Calculated properties

Q: What does transition-state theory on rev-vdW-DF2//r²SCAN+rVV10 (no better than guessing on published processes) give for the initial uptake of MoO2Cl2 after the inhibitor (dimethylamino)trimethylsilane (100 Pa; a layer with a one-molecule gap in each cell wherever it stays) on bare Mo(110) versus amorphous Si2N2O with 1.7 NH2, 3.4 OH and 3.4 NH per nm² (precursor at 10 Pa) (remark: this method missed its lab check on sticking probabilities; first steps on ideal surfaces, not a film's selectivity; one patch of a glass that a learned potential made; the slab has a lower form; this approach missed its lab check on selectivity; uptake on Mo(110) may be too high)?
A: The log10 of the uptake rate on Mo(110) over that on Si2N2O (250 °C) is 1.5, the log10 of the uptake rate on Mo(110) over that on Si2N2O (400 °C) is 2.4 and the log10 of the uptake rate on Mo(110) over that on Si2N2O (550 °C) is 3.0.

Q: What does DFT (r2SCAN) give for interstitial Ga (Ga_i) in InGaZnO4 (IGZO) (P2/m) (no cation disorder, net spin moment 1 μB in charge state +2 and 0 μB in charge state +1, charge state +2 being a metastable configuration) (remark: one charge is never the lowest (negative U); the same atoms are lower as another defect; such energies were too low in their lab check)?
A: The vertical photoionization energy (electron release from charge +1) is 0.92 eV and the vertical emission energy if radiative (hole capture at charge +1) is 0.87 eV.

Task: estimate the hybrid DFT (HSE06) result for the F adatom defect in free-standing monolayer phosphorene (remark: such sites, shapes and spins missed their lab check).
Answer: net spin moment (charge +1) 0.0 μB, distance from the F atom to its nearest neighbour, P (charge +1) 1.57 Å, height of the F atom above the sheet's outer atomic plane (charge +1) 1.15 Å, Bader charge of the F atom (charge +1) -0.83 e, net spin moment (charge 0) 1 μB and distance from the F atom to its nearest neighbour, P (charge 0) 1.64 Å

Task: estimate the optB88-vdW//r²SCAN+rVV10 result for the reaction MoO2Cl2 → MoO2Cl* + Cl* at a full inhibitor layer of acetylacetone (enol) (bound by Hacac → C5H7O2* + ½ H2; 3.4 per nm²) on bare TiN(100) surface (simulation cell cross-section 1.78 nm²) (remark: not checked against measurements; the adsorbed precursor is ionized, so this holds only at about one per cell).
Answer: activation barrier (from the adsorbed state) 1.40 eV